Within PBEsol ΔSCF on r²SCAN+rVV10 geometries, an N atom (in C10H24N3W; bonded to C and W) of reacted W(NtBu)2(NMe2)2 (split into C10H24N3W (on Al and N) and C2H6N (on Al)) on pristine AlN(10-10) (coverage 0.59 per nm²) (remark: not checked against measurements; other products may be lower) is found to have a core-level N 1s binding-energy shift (relative to N bonded to C and W in gaseous W(NtBu)2(NMe2)2) of 0.91 eV.
Within HSE06 ΔSCF on r²SCAN+rVV10 geometries, an N atom (bonded to 2 C and Si, and to Hf of the surface) of intact adsorbed SiMe2(NMe2)2 on F-terminated monoclinic HfO2(001) (7.6 bridging F/nm²) (coverage 0.95 per nm²) (remark: not checked against measurements; one of several forms of this termination; the surface is metastable, as it has a lower form) is found to have a ΔE_b(N 1s) vs. N bound to 2 C and one Si in gaseous (CH3)2Si[N(CH3)2]2 of 1.02 eV.
Within HSE06 ΔSCF, an N atom (bonded to 3 Si at 1.74 to 1.82 Å; 3.5 Å from the defect's centre; 1.9 Å into the amorphous Si4O5N2 from the interface) at a Si dangling bond (backed by three Si, a centre of the Pb family) with P in place of the Si (charge 0; 0.9 Å into the Si from the interface) in a stack of Si4O5N2 on (001) silicon (remark: atoms' shifts narrowly missed their lab check; one small model of the interface) is found to have a N 1s chemical shift from the average binding energy in the bulk-like region of the amorphous Si4O5N2 in the absence of the defect of 0.09 eV.
An N atom (in C6H14N; bonded to 2 C, and to 2 Cu of the surface) of the adsorbed product of the step SiH3(NiPr2) → SiH3* + NiPr2* on uncovered (111) face of copper (coverage 1.14 per nm²) was studied in r²SCAN ΔSCF on r²SCAN+rVV10 geometries (remark: not checked against measurements; the product may have lower forms), where its vacuum-referenced N 1s BE shift (adsorbate-free substrate's work function added) from the gas-phase SiH3(NiPr2) value for N with bonds to 2 C and Si equals -1.50 eV, its initial-state part of the N 1s shift (relative to N bonded to 2 C and Si in gaseous SiH3(NiPr2), after adding the adsorbate-free surface's work function) equals 1.55 eV and its final-state (screening) part of the N 1s shift (relative to N bonded to 2 C and Si in gaseous SiH3(NiPr2), after adding the adsorbate-free surface's work function) equals -3.05 eV.
The N-H pair (N(Se)–H(i)) in sphalerite zinc(II) selenide (charge 0, atom: N with 1 H at 1.03 Å and 3 Zn at 1.98 to 1.99 Å, part of the defect) was studied in PBEsol ΔSCF on r²SCAN geometries (remark: such values missed their lab check), where its N 1s core-level binding energy shift relative to substitutional N on the Se site in charge state -1 equals 0.94 eV.
The Al-N pair (Al(B)–N(B)) in hexagonal boron nitride (at the measured lattice, charge 0, atom: N with 2 B at 1.40 to 1.41 Å and 1 Al at 1.75 Å, 1.7 Å from the defect) was studied in PBEsol ΔSCF on r²SCAN geometries (remark: such values missed their lab check), where its N 1s core-level binding energy shift from the defect-free crystal equals -1.23 eV.
Within HSE06 ΔSCF on r²SCAN+rVV10 geometries, an N atom (bonded to H and 2 Si, and to La of the surface) of intact adsorbed SiMe3(NHSiMe3) on bare (0001)-oriented slab of hexagonal La2O3 (coverage 0.83 per nm²) (remark: not checked against measurements; a little less sure, as it converged slowly) is found to have a N 1s BE shift relative to N bonded to H and 2 Si in gaseous SiMe3(NHSiMe3) of -0.35 eV.
Within r²SCAN ΔSCF on r²SCAN+rVV10 geometries, an N atom (bonded to 2 C and W) of intact adsorbed W(NtBu)2(NMe2)2 on uncovered (110) face of molybdenum (coverage 0.65 per nm²) (remark: not checked against measurements; partly dissociated, with a bond stretched by over 18%; at best metastable, as a reacted form is lower) is found to have a core-level N 1s binding-energy shift (relative to N bonded to 2 C and W in gaseous W(NtBu)2(NMe2)2, after adding the adsorbate-free surface's work function) of -0.60 eV, an initial-state part of the N 1s shift (relative to N bonded to 2 C and W in gaseous W(NtBu)2(NMe2)2, after adding the adsorbate-free surface's work function) of 1.32 eV and a final-state (screening) part of the N 1s shift (relative to N bonded to 2 C and W in gaseous W(NtBu)2(NMe2)2, after adding the adsorbate-free surface's work function) of -1.92 eV.
An N atom (in C8H25N4Zr; bonded to 2 C and Zr; accepting an H bond from O; one of 3 alike) of reacted Zr(NMe2)4 (turned into C8H25N4Zr (with H from the slab, on O)) on β-Si3N4 (0001) with surface densities of 6.0 nm⁻² for OH and 6.0 nm⁻² for NH (coverage 0.67 per nm²) was studied in HSE06 ΔSCF on r²SCAN+rVV10 geometries (remark: not checked against measurements; the surface is metastable, as it has a lower form; other products may be lower), where its binding-energy shift of the N 1s photoelectron peak relative to the N site bonded to 2 C and Zr in the gas-phase TDMAZ precursor equals 0.53 eV.
Within r²SCAN ΔSCF on r²SCAN+rVV10 geometries, an N atom (in H3N2Ni; bonded to 2 H, N and Ni) of the adsorbed product of the step O-Ni(acac)* + N2H4 → O-Ni(NHNH2)* + Hacac (earlier: Ni(acac)2 binds at O-H and loses acac as Hacac) on silanol-terminated SiO2 (α-cristobalite, (101) face) with 4.9 single ≡Si–OH sites per nm² (coverage 0.61 per nm²) (remark: not checked against measurements; the product may have lower forms) is found to have a BE(N 1s) − BE(N 1s, N bonded to 2 H and N in N2H4 gas) of 1.97 eV, an initial-state contribution to the N 1s core-level shift relative to N bonded to 2 H and N in gas-phase N2H4 of 3.55 eV and a core-hole screening contribution to the N 1s binding energy shift with respect to N bound to 2 H and another N in gaseous N2H4 of -1.58 eV.
Within PBEsol ΔSCF on r²SCAN+rVV10 geometries, an N atom (bonded to H, N and C; donating an H bond to O) of intact adsorbed benzotriazole on OH-terminated m-ZrO2(-111) (4.5 bridging OH nm⁻²) (coverage 0.75 per nm²) (remark: not checked against measurements; at best metastable, as a reacted form is lower; a bond of the surface opens) is found to have a core-level N 1s binding-energy shift (relative to N bonded to H, C and N in gaseous benzotriazole) of -1.54 eV.
An N atom (bonded to 2 C and Zr, and to Al of the surface) of intact adsorbed ZrCp(NMe2)3 on a-Al2O3 (7.2 OH/nm²) (coverage 0.45 per nm²) was studied in HSE06 ΔSCF on r²SCAN+rVV10 geometries (remark: not checked against measurements; one small patch, and a learned potential made the glass; the surface is metastable, as it has a lower form; at best metastable, as a reacted form is lower; a bond of the surface opens), where its N 1s core-level binding-energy shift relative to N bonded to 2 C and Zr in gaseous ZrCp(NMe2)3, averaged over 3 such atoms equals 0.87 eV.
Within HSE06 ΔSCF, an N atom (bonded to 3 Ga at 1.84 to 1.85 Å; 2.1 Å from the defect's centre; 6.2 Å into the GaN from the interface at the N face (000-1) of GaN) at a Ga vacancy (charge -3; 6.1 Å into the GaN from the interface at the Ga face (0001) of GaN) in a stack of Al2O3/GaN(0001) stack (remark: atoms' shifts narrowly missed their lab check; one small model of the interface; the glass has partly ordered) is found to have a N 1s XPS peak shift towards higher binding energy from the mean peak position inside defect-free GaN of -2.61 eV.
Within r²SCAN ΔSCF on HSE06 geometries, an N atom (bonded to 1 H at 1.01 Å and 2 Si at 1.76 to 1.77 Å; 2.4 Å from the defect's centre; 1.2 Å into the amorphous Si3N4 from the interface) at an N vacancy (charge -1; 2.2 Å into the amorphous Si3N4 from the interface) in a stack of Si3N4 on (111) silicon (remark: atoms' shifts narrowly missed their lab check; one small model of the interface) is found to have a N 1s chemical shift from the average binding energy in the bulk-like region of the amorphous Si3N4 in the absence of the defect of 0.07 eV.
An N atom (in C9H17N2Zr; bonded to 2 C and Zr; one of 2 alike) of the adsorbed product of the step Ge-H* + ZrCp(NMe2)3 → Ge-Zr(C5H5)(NMe2)2* + HNMe2 on Ge(100)-(2×1):H with H–Ge–Ge–H dimers (coverage 0.78 per nm²) was studied in HSE06 ΔSCF on r²SCAN+rVV10 geometries (remark: not checked against measurements; the product may have lower forms), where its N 1s core-level binding-energy shift relative to N bonded to 2 C and Zr in gaseous ZrCp(NMe2)3, averaged over 3 such atoms equals -0.13 eV.
Within HSE06 ΔSCF on r²SCAN geometries, the Cd-H pair (Cd(Ga)–H(i)) in hexagonal gallium(III) nitride (charge 0, atom: N with 1 H at 1.03 Å, 3 Ga at 1.99 to 2.00 Å and 1 Cd at 2.36 Å, 1.0 Å from the defect) (remark: such values missed their lab check) is found to have a N 1s core-level binding energy shift from the defect-free crystal of 0.93 eV.